{"compound": "MgPd2", "space_group": "Pnma", "system": "(010) surface, sites: 1", "method": "RPA, on RPBE's structures", "RPA adsorption energy of O [eV]": 0.16, "adsorption energy of CO in the random phase approximation [eV]": -1.19, "E_ads(O) − E_ads(CO) (RPA) [eV]": 1.35}
{"compound": "Pr2Rh3Ge", "space_group": "R-3m, #166", "system": "(0001) surface", "method": "r2SCAN meta-GGA", "surface energy [J/m²]": 1.43}
{"compound": "Fe3Co3Ga2", "space_group": "Pmmm, #47", "method": "r2SCAN meta-GGA", "modulus of elasticity in shear [GPa]": 84, "Young's modulus E [GPa]": 218}
{"compound": "zinc-blende MgSe", "space_group": "F-43m, #216", "method": "G0W0 with spin-orbit coupling", "calculated electronic band gap [eV]": 4.51, "experimental value": "band gap 4.05 eV (zinc blende, 300 K)"}
{"compound": "ZrTiIr", "space_group": "Imma, #74", "system": "(011) surface", "method": "r2SCAN meta-GGA", "surface energy [J/m²]": 2.43}
{"compound": "Hf2CuSi4", "space_group": "Cmcm", "system": "(021) surface", "method": "GGA-PBEsol", "surface energy [J/m²]": 2.03}
{"compound": "W3Si4", "space_group": "I4/mmm, #139", "method": "DFT-LDA", "mean atomic volume [Å^3/atom]": 13.4}
{"compound": "NbV5C3", "space_group": "C2/m, #12", "method": "r2SCAN+rVV10", "E_f [eV atom⁻¹]": -0.48}